Calculated properties

HSE12s predicts that RhAsSe (space group P2_13) (at 10 gigapascals) has a min. optical phonon freq. at Γ (imag. as negative) of 137.0 cm-1.